First-principles data

We ran HSE03 on hexagonal close-packed Al and found that its average DOS within approximately ±0.4 eV of the Fermi level is 0.396 states/eV per atom.

We ran HSE06 on tetragonal Cr₂MgTe₄ [I4₁/amd, no. 141] and found that its computed widest gap in the density of states around EF is 0.679 eV, its computed HOMO-LUMO gap is 0.679 eV and its maximum local spin moment is 3.282 μ_B.

When trigonal In₂Rh₂Sn [P-3m1, no. 164] is calculated with r²SCAN+SOC (remark: doubtful: it includes the strain energy of another functional's geometry), the formation enthalpy is -0.47 eV per atom.

When tetragonal Ga₆PtSr [P4/mmm, no. 123] is calculated with r²SCAN, the a is 4.388 angstrom and the c lattice constant is 8.073 angstrom.

We ran PBEsol on monoclinic ordered Ba₂.₅Sr₀.₅S₂O [C2/m, no. 12] and found that its formation enthalpy is -2.23 eV per atom.

When hexagonal Ba₂Cl₂PTl [P-6m2, no. 187] is calculated with PBE0@PBE, the computed minimum direct band gap is 2.039 eV.

We ran PBEsol on the V_N⁰ defect (site 2 of 8) in monoclinic ordered In₀.₃₇₅Ga₀.₃₇₅Al₀.₂₅N [Pm, no. 6] (pure-element reservoirs, 32-atom supercell) and found that its energy of formation is 3.05 eV.

We ran LDA on the monoclinic BrHSTl₂(100) surface [P2₁/m, no. 11] (12.0 Å thick) and found that its conduction band minimum below the vacuum level is 3.26 eV.